DFT results

4H-SiC, substitutional magnesium on the silicon site (Mg_{Si}), 4H polytype, charge +1, spin 3/2, on the quasi-cubic site of Si, about C3v symmetry, nucleus: C with 4 Si at 1.90 to 1.92 Å, 3.15 Å from the atom with the most spin by DFT-HSE06 → ¹³C isotropic hyperfine parameter a_iso 2.08 MHz, ¹³C anisotropic hyperfine parameter b (A∥ = a + 2b) -0.90 MHz, atomic spin population (Voronoi partitioning) 0.059 electrons, s contribution to the site's PAW-sphere spin magnetisation 0.002 electrons, PAW-sphere p spin population of the atom 0.037 electrons